Computed values

We ran r2SCAN on Cs2PtAu2 in I4/mmm and found that its formation energy is 0.1 eV per atom.